Simulation summary

DFT (PBEsol) gives SnRuSr<sub>2</sub>O<sub>6</sub> in I4/m (uniaxially strained by +4.5% along [110], zero transverse strain) a DOS near E<sub>F</sub> (about ±0.2 eV) of 0.431 states/eV per atom, a spin polarization P close to the Fermi level of -99.07 %, a maximum site-projected spin moment of 1.393 μB, an E<sub>strain</sub> of 18.12 meV atom⁻¹ and a uniaxial stress σ (positive in tension) of 10.04 GPa.
DFT (PBE) gives Bi<sub>3</sub>AlGa<sub>2</sub> in P-3m1 (remark: doubtful: the k-mesh, or the interpolation on it, may be too coarse) a DOS near E<sub>F</sub> (about ±0.2 eV) of 0.542 states/eV per atom.
AM05 predicts that body-centered cubic gold has a DOS near E<sub>F</sub> (about ±0.2 eV) of 0.275 states/eV per atom, a mean Fermi speed of 14.32 10⁵ m/s, an elastic stiffness coefficient c<sub>11</sub> of 171.4 GPa, an elastic stiffness coefficient c<sub>12</sub> of 173.1 GPa and an elastic stiffness coefficient c<sub>44</sub> of 88.71 GPa.
LAK gives Cu<sub>5</sub>IrWTi<sub>3</sub> in Amm2 (at 8 GPa) a DOS near E<sub>F</sub> (about ±0.2 eV) of 0.581 states/eV per atom.
PW91 predicts that a 2D form of SnNbS<sub>4</sub> has a DOS near E<sub>F</sub> (about ±0.2 eV) of 0.454 states/eV per atom.
DFT (PBEsol) gives Co<sub>6</sub>NbTa in P4/mmm (at 16 GPa) a DOS near E<sub>F</sub> (about ±0.2 eV) of 0.826 states/eV per atom.
DFT (PBE) gives TaHfN<sub>2</sub> in P-6m2 a DOS near E<sub>F</sub> (about ±0.2 eV) of 0.327 states/eV per atom and a mean Fermi speed of 4.892 10⁵ m/s.
PW91 gives Nb<sub>2</sub>ScKO<sub>6</sub> in P4/mmm a DOS near E<sub>F</sub> (about ±0.2 eV) of 0.513 states/eV per atom.
DFT-LDA gives Pd2Pt2GeSi in P-6m2 a DOS near E<sub>F</sub> (about ±0.2 eV) of 0.564 states/eV per atom.
DFT-LDA predicts that BiSbSe<sub>3</sub> in R3m (at 8 GPa) has a DOS near E<sub>F</sub> (about ±0.2 eV) of 0.228 states/eV per atom.
vdW-DF-cx gives NbHfSr<sub>2</sub>O<sub>6</sub> in P4/mmm a DOS near E<sub>F</sub> (about ±0.2 eV) of 0.225 states/eV per atom.
DFT (PBE) gives CuAsF<sub>4</sub> in Cmmm (at 12 GPa) a DOS near E<sub>F</sub> (about ±0.2 eV) of 0.481 states/eV per atom, a spin polarization P close to the Fermi level of -67.09 % and a maximum site-projected spin moment of 0.214 μB.